First-principles data

r2SCAN run on N₃ScTi₂ (space group P-3m1) finished: net magnetic moment = 0.00 μB/atom
TASK run on ordered Al₂CSe₀.₅S₀.₅ (space group I-4) finished: calculated excess of the least direct gap over the band gap in TASK = 0.00 eV
r2SCAN run on CdF₆Pt (space group R-3) finished: calculated band gap = 2.83 eV
r2SCAN run on O₃₂Se₈Te₇Ti (space group P1) finished: electronic permittivity by r2SCAN = 4.17
HSE06 run on Ca₂O₅Sc₂ (space group C2/m) finished: calculated band gap = 5.10 eV
HSE06, as a correction to r2SCAN run on BiO₄Zr(01-1) surface (space group P-1) finished: ionisation energy by HSE06 = 6.68 eV, electron affinity by HSE06 = 4.43 eV
the study of adsorption in HSE06 (starting from r2SCAN+rVV10's structures) run on Bi₃O₂S₃(001) surface (space group I4/mmm) finished: adsorption energy of CO by HSE06 = -0.06 eV
r2SCAN+D4 run on ErSeI (space group Pmmn) finished: formation energy = -1.95 eV/atom
HSE06 run on wurtzite MgSe (space group P63mc) finished: calculated band gap = 3.69 eV; vs observed: MgSe (zinc blende, F-43m): band gap = 4.05 eV (300 K)
the study of adsorption in BEEF-vdW (on RPBE's structures) run on stannite-type Cu₂HgSiTe₄(001) surface finished: spread of the adsorption energy of H over BEEF-vdW's ensemble = 0.11 eV
r2SCAN run on Mn3B (space group Cmcm), (130) surface (remark: on (130), with the saddle 0.08 eV below the gas) finished: barrier to splitting gaseous H2O in r2SCAN = 0.00 eV
the study of a defect (r2SCAN, against HSE06's band edges) run on ordered Cu₂Hg₀.₆Zn₀.₄SnS₄ (space group C2), phosphorus at an interstitial site finished: defect's formation energy in mid-gap, under the growth that favours it = 2.01 eV, interstitial's formation energy in mid-gap, from its element = 1.89 eV
r2SCAN run on Al₃Ca₂Pd (space group Cm) finished: volume = 21.7 Å³/atom
r2SCAN run on Zn3BeSe4 (space group I-42m) finished: bulk modulus = 69 GPa
r2SCAN run on LaMg6Ga2 (space group P4/mmm), (001) surface (remark: on the first side of (001), next to Mg) finished: barrier to splitting gaseous H2 in r2SCAN = 0.773 eV, energy of H2's fragments side by side in r2SCAN = -0.27 eV, transition-state energy for splitting H2 in r2SCAN = 0.77 eV
r2SCAN run on Ag2HgGeSeS3 (space group Pc) finished: bulk modulus = 52 GPa